Computed values

- BaNbS3 (space group P6_3/mmc): r2SCAN+rVV10 calculated band-gap energy 0.00 eV